DFT-r2SCAN gives delafossite CuRhO2 in R-3m a splitting of the top two valence bands of 0.44 eV.
DFT-r2SCAN predicts that monoclinic Cs₂F₈Pb in C2/m has a splitting of the top two valence bands of 0.01 eV.
r2SCAN+rVV10 gives triclinic In₂SeTe₃Zn in P1 a splitting of the top two valence bands of 0.01 eV.
r2SCAN+rVV10 gives monoclinic LiNa₂Se₆Y₃ in C2/m a splitting of the top two valence bands of 0.00 eV.
DFT-r2SCAN predicts that ZnInF5 in C2/c has a splitting of the top two valence bands of 0.24 eV.
r2SCAN+rVV10 predicts that orthorhombic AuInLa₂Se₅ in Cmc2₁ has a splitting of the top two valence bands of 0.01 eV.
r2SCAN+rVV10 gives C7H3O2N2Cl in P-1 a splitting of the top two valence bands of 0.30 eV.
DFT-r2SCAN predicts that triclinic CsF₈GaPb₂ in P-1 has a splitting of the top two valence bands of 0.43 eV.
DFT-r2SCAN gives trigonal As₂MgO₆ in P-31m a splitting of the top two valence bands of 0.07 eV.
DFT-r2SCAN predicts that orthorhombic IrPTe in Pbca has a splitting of the top two valence bands of 0.00 eV.
DFT-r2SCAN predicts that orthorhombic F₄LiMgNa in Imma has a splitting of the top two valence bands of 0.00 eV.
r2SCAN+rVV10 predicts that KCaAsCl6 in P312 has a splitting of the top two valence bands of 0.79 eV.